Relaxed structures from a DFT study of SiH3Cl adsorbed on Si-terminated C54-TiSi2(111) precovered with 1.7 C6H6 per nm²

They can include metastable forms and reference structures, such as a clean host or a free molecule. Learned potentials proposed many of the starting structures, and made any amorphous part.

A slab (C18ClH21Si65Ti32), relaxed in rev-vdW-DF2 with the first 40 atoms held:
137
Lattice="13.9682 0 0 -5.9337 13.0041 0 0 0 27.5" pbc="T T F"
Si 10.981 0.555 6
Si 1.509 2.181 6
Si 6.006 3.806 6
Si 10.502 5.432 6
Si 1.03 7.057 6
Si 5.526 8.683 6
Si -3.946 10.308 6
Si 0.551 11.934 6
Si 8.08 1.548 6.934
Si -1.392 3.174 6.934
Si 3.104 4.799 6.934
Si 7.601 6.425 6.934
Si -1.871 8.05 6.934
Si 2.625 9.676 6.934
Si 7.122 11.301 6.934
Si -2.35 12.927 6.934
Ti 13.449 0.798 7.256
Ti 3.977 2.423 7.256
Ti 8.473 4.049 7.256
Ti -0.999 5.674 7.256
Ti 3.498 7.3 7.256
Ti 7.994 8.925 7.256
Ti -1.478 10.551 7.256
Ti 3.019 12.176 7.256
Ti 6.051 0.165 8.19
Ti 10.548 1.791 8.19
Ti 1.076 3.416 8.19
Ti 5.572 5.042 8.19
Ti 10.068 6.667 8.19
Ti 0.597 8.293 8.19
Ti 5.093 9.918 8.19
Ti -4.379 11.544 8.19
Si 1.948 1.04 8.512
Si 6.445 2.666 8.512
Si 10.941 4.291 8.512
Si 1.469 5.917 8.512
Si 5.965 7.542 8.512
Si -3.506 9.168 8.512
Si 0.99 10.793 8.512
Si 5.486 12.419 8.512
Si 8.506 0.454 9.455
Si 13.005 2.077 9.457
Si 3.531 3.705 9.458
Si 8.026 5.331 9.456
Si -1.445 6.955 9.456
Si 3.052 8.583 9.456
Si 7.547 10.209 9.457
Si -1.922 11.832 9.456
Si 4.336 1.294 9.738
Si 8.833 2.92 9.74
Si -0.64 4.541 9.738
Si 3.854 6.172 9.733
Si 8.353 7.797 9.734
Si -1.118 9.422 9.738
Si 3.378 11.047 9.739
Si 7.876 12.673 9.741
Si 10.91 0.663 10.529
Si 1.442 2.292 10.546
Si 10.438 5.539 10.55
Si 0.956 7.169 10.532
Si 5.458 8.796 10.533
Si -4.015 10.425 10.533
Si 0.487 12.041 10.549
Si 5.942 3.917 10.551
Ti 6.82 1.527 11.134
Ti 11.314 3.146 11.133
Ti 1.839 4.782 11.137
Ti 6.338 6.409 11.139
Ti -3.135 8.033 11.136
Ti 1.364 9.65 11.135
Ti 5.86 11.282 11.145
Ti -3.61 12.908 11.138
Ti 13.366 0.935 11.907
Ti 3.897 2.558 11.903
Ti 8.387 4.187 11.903
Ti -1.087 5.811 11.897
Ti 3.409 7.436 11.903
Ti 7.922 9.063 11.903
Ti -1.559 10.69 11.899
Ti 2.931 12.316 11.9
Si 4.224 5.091 12.239
Si 8.72 6.718 12.248
Si 4.701 0.22 12.263
Si 9.186 1.85 12.275
Si -0.282 3.473 12.271
Si -0.764 8.35 12.28
Si 3.728 9.98 12.282
Si 8.239 11.599 12.277
Si 11.061 0.466 12.885
Si 1.602 2.085 12.907
Si 6.097 3.696 12.917
Si 10.594 5.318 12.911
Si 1.111 6.951 12.89
Si 5.615 8.597 12.883
Si -3.852 10.204 12.894
Si 0.642 11.827 12.913
H -1.834 4.069 15.604
H 3.448 4.122 15.607
H 5.001 6.068 15.59
H -2.804 7.402 15.632
H 9.77 3.303 15.746
H 8.843 6.507 15.695
C 11.912 3.017 15.803
C 3.064 5.131 15.777
C 3.934 6.225 15.766
C 9.021 7.576 15.836
C -3.645 8.077 15.81
H 0.023 2.421 15.872
C 10.585 2.589 15.882
C 12.952 2.097 15.952
H 1.014 4.48 15.971
C 1.698 5.332 15.98
C 3.438 7.515 15.969
H 4.118 8.37 15.957
C 7.943 8.442 16.035
C -3.42 9.445 15.984
H -2.401 9.838 15.959
C 10.3 1.241 16.115
H 6.925 8.048 16.051
C 12.669 0.75 16.186
H 9.262 0.903 16.162
C 1.201 6.624 16.178
C 2.072 7.716 16.178
C 8.167 9.81 16.211
C -4.5 10.313 16.19
H 13.488 0.035 16.288
C 11.342 0.322 16.268
H 0.13 6.779 16.333
H 1.684 8.726 16.324
H -4.318 11.382 16.321
H 7.32 10.485 16.353
H 5.181 12.272 16.444
Cl 2.622 1.237 16.787
Si 2.238 1.859 18.735
H 0.943 2.587 18.727
H 3.351 2.749 19.154
H 2.169 0.657 19.604
